DFT results

## C6H22Br4N2Sn [P-1], at 2 GPa
RS-DDH results
calculated smallest direct gap: 6.555 eV